Simulation summary

- hydroxylated hexagonal La2O3(0001) with a surface OH concentration of 10.0 × 10¹⁴ cm⁻², Cl atom (bonded to La of the surface; accepting 4 H bonds from O; one of 2 alike) of reacted SiH2Cl2 (split into SiH2 (on O) and 2 × Cl (on La)), areal coverage of 0.83 per square nanometer: r²SCAN+rVV10 (remark: one of several forms of this termination; the surface is metastable, as it has a lower form; other products may be lower) r(Cl_ads–La_surf) 3.12 Å, shortest d(H···A) of the accepted O–H···A hydrogen bonds 1.90 Å, z − z(top heavy atom of the adsorbate-free surface) 1.4 Å